Calculated properties

Within MS2, SmScO3 in Pnma is found to have a ΔHf of -3.6 eV/atom.